r2SCAN+rVV10 predicts that a substrate-free GeO2 film (tetragonal rutile, P42/mnm) with (110) orientation and 2 layers of cations (clean surface) (remark: not checked against measurements) has a mean Bader charge of the cations in cation layer 1, counted inward from the surface and averaged over the two faces of 2.51 e.
PBEsol ΔSCF on r2SCAN+rVV10 geometries gives an O atom (bonded to C, and to W of the surface) of intact adsorbed Mo(CO)6 on clean (110) surface of tungsten (surface coverage 0.88 nm⁻²) (remark: its lab check passed, but had no case like this; at best metastable, as a reacted form is lower) an O 1s core-level binding energy (CLBE, Fermi-level reference, aligned to one measured peak) of 530.80 eV.
rev-vdW-DF2 predicts that the reaction cyclo[CH2CH2CHCHCH]* → CpH* + H* on Al-terminated RuAl(100) (remark: not checked against measurements) has a reaction energy with each species adsorbed separately of 0.11 eV.
r2SCAN+rVV10 gives the reaction MoCl5 → MoCl4* + Cl* at a full inhibitor layer of acetylacetone (enol) (bound by Hacac → C5H7O2* + ½ H2; 3.4 per nm²) on bare TiN(100) (1.78 nm² cell) (remark: not checked against measurements; a product has no bond to the surface, and might desorb) an E(adsorbed products) − E(separated reactants) of -2.18 eV.
B2GP-PLYP-D3(BJ)//ωB97X-D3(BJ) gives the formation of the loosely bound complex SnCl3(PH3)⁻ and a free Cl atom by DEA to SnCl4(PH3) in the gas phase (remark: not checked against measurements) a reaction threshold energy from thermochemistry at 0 K of -0.66 eV.
r2SCAN on r2SCAN+rVV10 geometries predicts that an isolated slab with 6 metal-atom layers built from bulk P21/c Hf0.5Zr0.5O2 in the (-111) orientation (Hf and Zr in alternate planes, bare, doped with 2 La for Hf and 1 O vacancy per 44 Å² cell, dopants in the second cation layer) (remark: the same calculation in r2SCAN+rVV10 missed its lab check; includes a move of the O vacancy to the surface) has an E_seg vs. slab center (negative favors segregation) of -0.322 eV per La.
transition-state theory on r2SCAN+rVV10 predicts that the reaction MoCl5 → MoCl4* + Cl* at a full inhibitor layer of aniline (bound by aniline → C6H6N* + ½ H2; 4.3 per nm²) on bare (110) face of NiAl (cell footprint 0.92 nm², gas pressure set to 10 Pa) (remark: not checked against measurements; from a constrained structure, not a true saddle; the adsorbed precursor is ionized, so this holds only at about one per cell; the inhibitors move aside, over an unknown barrier; the product can fall back, so it assumes a further step that takes 1 s; the top may be a constrained point on the way into the layer; with estimated vibrations) has a log10(net TOF / s⁻¹) at 250 °C, without competing reactions of -12.1, a log10(net TOF / s⁻¹) at 400 °C, without competing reactions of -9.5 and a log10(net TOF / s⁻¹) at 550 °C, without competing reactions of -9.4.
HSE06+D3(BJ)//r2SCAN+rVV10 gives Ru_2 cluster on the clean m-HfO2(-111) surface (lowest-energy structure found, unreacted with the surface) (remark: the same calculation in r2SCAN+rVV10 missed its lab check; the program warned about an electronic state) an E_b/n relative to isolated gas-phase atoms (positive = bound) of 2.94 eV.
r2SCAN predicts that a Ga atom (bonded to 4 O; 3.05 Å from the defect) at an O vacancy holding two H (charge 0; as two H on metals; the missing O was bonded to 2 Ga and 2 Zn; nearest metals Ga at 1.9 Å, Zn at 2.3 Å, Zn at 2.7 Å, Zn at 3.0 Å and Ga at 3.0 Å) in amorphous GaZnO_x (Ga/Zn = 1/1) (remark: not checked against measurements; a learned potential made the glass; with the core hole its sign may differ) has an initial-state ΔBE(Ga 1s) vs. the Ga mean in the defect-free film of 0.32 eV and an initial-state Ga 1s core-level binding energy shift relative to the same atom in the defect-free structure of 0.30 eV.
HSE06 on r2SCAN geometries predicts that an In atom (neighbours O at 2.02, 2.12, 2.25 and 2.43 Å; H at 1.80 Å; nearest metal In at 3.27 Å; 1.8 Å from the defect) at an O vacancy holding one H (charge 0; as H on metal; the missing O was bonded to 3 In and 1 Ga; nearest metals In at 2.1 Å, In at 2.4 Å, Ga at 2.6 Å, In at 3.0 Å and In at 3.0 Å) in amorphous In-Ga-Zn oxide (In:Ga:Zn = 4:1:1) (remark: not checked against measurements; a learned potential made the glass; this method's Ga and In couplings were 30 to 70% too small in two measured radicals; the isotropic part lacks core polarization; this form is never the stable one in HSE06) has a ¹¹⁵In Fermi contact hyperfine coupling of 128 MHz, a principal ¹¹⁵In hyperfine coupling constant of least magnitude of 121 MHz, a middle eigenvalue of the In-115 hyperfine matrix (ordered by magnitude) of 121 MHz and a ¹¹⁵In A-tensor principal value (largest by absolute value) of 141 MHz.
r2SCAN+rVV10 gives the reaction [C4H10O3Si]H* + MoO2Cl2 → [C4H10O3Si]MoO2Cl* + HCl at a full inhibitor layer of butyltrihydroxysilane (bound by Si(nBu)(OH)3 + NH2* → SiC4H11O3* + NH3; 3.4 per nm²) on a-Si3N4 with 4.3 NH2/nm² and 4.3 NH/nm² (supercell area of 1.16 nm²) (remark: not checked against measurements; its edge-sharing tetrahedra may be unusually reactive; one patch of a glass that a learned potential made; the separated products may be too high; the slab has a lower form) a ΔE_rxn (separated reactants → separated products) of 0.06 eV.
HSE06 on r2SCAN geometries gives an In atom (bonded to 5 O; 3.86 Å from the defect) at interstitial H (charge -1; as a hydroxyl; nearest metals Ga at 2.5 Å, In at 2.6 Å, Ga at 2.8 Å, In at 3.2 Å and In at 3.3 Å) in amorphous InGaO_x (In/Ga = 1/1) (remark: such values missed their lab check, which had only other elements; a learned potential made the glass; metals trap two of the electrons, and in HSE06 such forms are almost never as stable as charge +1) a quadrupole coupling constant C_Q of ¹¹⁵In of 299 MHz.
r2SCAN + T-matrix and Boltzmann transport gives C on B's site in BN (F-43m) (neutral, 1 unpaired electron, 1e20 defects/cm³) (remark: this method missed its lab check; leaves out scattering by the defect's spin or reorientation) an average phonon-defect scattering rate at 3 THz due to the mass difference only of 0.00020 ns⁻¹, an average phonon-defect scattering rate at 4 THz due to the mass difference only of 0.00067 ns⁻¹, an average phonon-defect scattering rate at 6 THz due to the mass difference only of 0.0036 ns⁻¹, an average phonon-defect scattering rate at 8 THz due to the mass difference only of 0.013 ns⁻¹, an average phonon-defect scattering rate at 12 THz due to the mass difference only of 0.090 ns⁻¹ and an average phonon-defect scattering rate at 16 THz due to the mass difference only of 0.48 ns⁻¹.
r2SCAN with half a core hole predicts that an O atom (neighbours In at 2.06 Å (which has 5 O), In at 2.06 Å (5 O), In at 2.10 Å (5 O); 3.3 Å from the defect) at an O vacancy (charge 0; the missing O was bonded to 2 In and 1 Ga; nearest metals Ga at 1.6 Å, In at 1.7 Å, In at 2.5 Å, In at 3.5 Å and In at 3.5 Å) in amorphous InGaZnO4 quenched at 270 K/ps (1 eV line broadening, absolute energy scale set by the measured peak of ZnO) (remark: such values missed their lab check; a learned potential made the glass) has a X-ray absorption onset E_onset at the O K edge (0.25 Mb criterion) of 531.04 eV, an absorption-weighted mean photon energy ⟨E⟩ at the O K edge from 528 to 548 eV of 538.79 eV, an O K-edge NEXAFS peak position (1st of 4) of 532.5 eV, an O K-edge NEXAFS peak energy (2nd peak out of 4) of 536.3 eV, a photon energy at the 3rd of 4 O K-edge absorption maxima of 538.2 eV and an O K-edge XAS peak position (4th of 4 peaks) of 544.2 eV.
PBEsol ΔSCF on r2SCAN+rVV10 geometries gives a Cl atom (bonded to Si; one of 2 alike) of intact adsorbed SiH2Cl2 on Ir(111), with a quarter layer of O in fcc hollows (2×2) (coverage 0.98 per nm²) (remark: not checked against measurements; at best metastable, as a reacted form is lower) a Cl 2p3/2 BE shift (after adding the work function of the surface without adsorbates, reference: Cl attached to Si in SiH2Cl2 vapor) of -1.06 eV.
LAK + defect scattering theory gives an Al self-interstitial in Al5W (P6322, no. 182) (remark: not checked against measurements; only the initial slope, as a whole at.% may add far less; may not be converged with the cell's size; a host atom left its site as it relaxed; may depend on the cell's size; another form has nearly the same energy) a direction-averaged residual resistivity per atomic percent in the dilute limit of 14.6 μΩ cm per at.%.
HSE06 gives MgHg2 (I4/mmm, no. 139) (at the r2SCAN equilibrium geometry) a v_F (Fermi-surface average) of 14.1 ×10⁵ m/s.
r2SCAN predicts that NaZn4Sb3 (P63/mmc, no. 194) (at the r2SCAN equilibrium geometry) (remark: its Fermi surface is small, so slight doping could change this greatly; it has a gap, or nearly one, in some functional, so may be no metal) has a v_F (Fermi-surface average) of 4.42 ×10⁵ m/s.
r2SCAN predicts that Nb5N6 (P63/mcm, no. 193) (at the r2SCAN equilibrium geometry) has a Sharvin conductance per unit area through the (0001) plane of 0.453 ×10¹⁵ S/m², a Sharvin conductance per unit area through the (10-10) plane of 0.362 ×10¹⁵ S/m², a Sharvin conductance per unit area through the (11-20) plane of 0.364 ×10¹⁵ S/m² and a Sharvin conductance per unit area through the (10-11) plane of 0.399 ×10¹⁵ S/m².
HSE06 (partly with r2SCAN force constants) + T-matrix and Boltzmann transport gives an As-for-O substitution in bixbyite In2O3 (defect charge +1, As in a relaxed off-site position, scattering by free carriers excluded, 1e20 defects per cm³) (remark: the same calculation in r2SCAN missed its lab check on dopants that give free carriers; the defect's scattering is probably a little low) a phononic thermal conductivity k_ph at 200 K of 14.1 W/(m·K), a phononic thermal conductivity k_ph at 400 K of 7.39 W/(m·K) and a phononic thermal conductivity k_ph at 600 K of 5.32 W/(m·K).
r2SCAN ΔSCF gives the H interstitial in GaN (charge -1, atom: Ga with 1 H at 1.82 Å and 4 N at 1.97 to 2.03 Å, 1.8 Å from the defect) (remark: such values missed their lab check, which had only other elements) a Ga 2p core-level shift relative to the perfect crystal of -0.73 eV, an initial-state component of the gallium 2p XPS chemical shift, referenced to the defect-free host of -0.69 eV and a core-hole screening component of the gallium 2p XPS chemical shift vs. the defect-free crystal of -0.04 eV.
LAK + Boltzmann transport with a constant relaxation time gives ε1-Cu3Ge (Pmmn, no. 59) (r2SCAN-relaxed structure, a < c < b) (remark: the same calculation in r2SCAN missed its lab check on Hall coefficients for a constant mean free path) a weak-field ordinary Hall coefficient at 295 K with the magnetic field along the a axis of 1.40 ×10⁻¹⁰ m³/C, an ordinary R_H at 295 K (H ∥ b, low-field limit, negative if electron-like) of 0.534 ×10⁻¹⁰ m³/C, a low-field ordinary R_H (295 K, H ∥ c) of 1.09 ×10⁻¹⁰ m³/C and a low-field ordinary Hall constant at 295 K, averaged over field directions (positive if hole-like) of 1.01 ×10⁻¹⁰ m³/C.
transition-state theory on HSE06-D3(BJ)//r2SCAN+rVV10 gives tetrakis(dimethylamido)hafnium adsorbed on a full inhibitor layer of aniline (bound by aniline + OH* → C6H6N* + H2O; 2.7 per nm²) on amorphous MoO3 with 4.1 OH/nm² (model of the native oxide on Mo) (cell footprint 1.46 nm², gas pressure set to 10 Pa) (remark: not checked against measurements; one patch of a glass that a learned potential made; with estimated vibrations) a log10 of the equilibrium fractional coverage of the molecular (non-dissociated) precursor state at 250 °C, ignoring its reactions of 0.0.
PBE0-D3(BJ)//ωB97X-D3(BJ) gives gaseous IrO(OH)2⁻ (singlet, anion of: dihydroxooxoiridium) (remark: a ground state's spin is unsure) a singlet–triplet splitting ΔE_ST (triplet minus singlet, no ZPE) of 0.03 eV.